First-principles data

We ran r2SCAN meta-GGA on the lead hafnium titanium oxide Pb2HfTiO6 (Fm-3m) (ε_[110] = +1.2%, uniaxial) (remark: doubtful) and found that its hole mass (harmonic mean over directions) is 0.476 m_e.
We ran PET-OMat-S+D3(BJ) (machine-learned potential) on PbSi4C7 (P-6) (ε_[1-100] = +1.5%, uniaxial) and found that its volume is 13.1 Å³/atom.